r2SCAN+rVV10 shifted to the HSE06 gap gives ScCuBaTe2S in Cmcm a refractive index at long wavelengths of 2.91, an electronic permittivity of 8.50, a refractive index at 589 nm of 3.35, a birefringence at long wavelengths of 0.136, a birefringence at 589 nm of 0.161 and an onset of direct absorption at 1 per μm of 1.51 eV. r2SCAN+rVV10 shifted to the HSE06 gap gives PtP2Br8 in C2/m a refractive index at long wavelengths of 2.04, an electronic permittivity of 4.16, a refractive index at 589 nm of 2.15, a birefringence at long wavelengths of 0.210, a birefringence at 589 nm of 0.293 and an onset of direct absorption at 1 per μm of 2.65 eV.